Computed values

When a nearest-neighbor Bi_Si–Ge_Si pair in diamond cubic Si (Fd-3m) (charge +1, atom: Ge with 3 Si at 2.38 Å and 1 Bi at 2.66 Å, part of the defect) is calculated with r²SCAN ΔSCF (remark: such values missed their lab check; one k-point can split like atoms by about 0.3 eV), the ΔEB(Ge 2p) relative to Ge_Si (q = 0) is 0.51 eV, the Ge 2p initial-state CLS vs. Ge_Si (q = 0) is 0.57 eV and the core-hole screening contribution to the Ge 2p binding-energy shift with respect to substitutional Ge_Si with charge 0 is -0.06 eV.

When the point defect Pb_Si in α-quartz SiO2 (total magnetization (μB): 1 for q = -1, 0 for q = -2) is calculated with HSE06 hybrid DFT, the configuration coordinate displacement ΔQ for the -1/-2 transition is 10.99 amu^½ Å and the largest single-atom relaxation between charge states -1 and -2 is 1.10 angstrom.

When an O atom (bonded to 3 In; 2.85 Å from the defect) at an O vacancy holding one H (charge +1; as H on metal; the missing O was bonded to 3 In; nearest metals In at 2.0 Å, In at 2.2 Å, In at 2.5 Å, In at 3.2 Å and In at 3.7 Å) in amorphous In2O3 is calculated with HSE06 on r²SCAN geometries (remark: such values missed their lab check; a learned potential made the glass), the ¹⁷O quadrupolar coupling constant C_Q is 4.51 MHz.

When the gas-phase dissociation Sb(OEt)⁻ → Sb⁻ + OEt is calculated with ωB97M-V//ωB97X-D3(BJ) (remark: not checked against measurements; a structure keeps a stray imaginary mode), the 0 K dissociation energy is 2.56 eV.

We ran DFT-LDA on anatase TiO2 with 4 Al for Ti and 2 O vacancies in 12 formula units (one quasi-random cell, stress-free) (remark: the same calculation in r2SCAN+rVV10 missed its lab check; these methods wrongly put other TiO2 phases below rutile) and found that its total-energy difference (this phase minus rutile) is -83.5 meV per formula unit.

When AlH(CH3)Br* → AlH(CH3)* + Br* on the Al-terminated Al3Ti(110) surface is calculated with r²SCAN+rVV10//rev-vdW-DF2 (remark: the same calculation in rev-vdW-DF2 missed its lab check; the top lies below the separated reactants or products), the barrier height from the adsorbed reactant to the transition state is 0.13 eV and the apparent activation barrier, referenced to the gas-phase reactant is -1.89 eV.

We ran DFT-LDA on Al:ZrO2 in the antipolar Pbca phase, 6.25 cation% Al, with compensating V_O on 1.56% of O sites (in-plane cell vectors of the polar phase's (001) plane scaled by 0% biaxial strain, own orientation of lowest energy, one special quasi-random Zr30Al2O63 cell) (remark: not checked against measurements) and found that its calculated energy gap (counting any defect levels) is 3.65 eV.

When a Ga atom (bonded to 4 O; 3.29 Å from the defect) at interstitial H (charge -1; as a hydroxyl; nearest metals Ga at 2.6 Å, Ga at 2.6 Å, Ga at 2.8 Å, Ga at 2.9 Å and Ga at 3.1 Å) in Ga2O3 (amorphous) is calculated with HSE06 on r²SCAN geometries (remark: such values missed their lab check; a learned potential made the glass; metals trap two of the electrons, and in HSE06 such forms are almost never as stable as charge +1; includes a lasting rearrangement of the glass), the ⁷¹Ga quadrupole coupling C_Q (eQV_zz/h) is 17.9 MHz.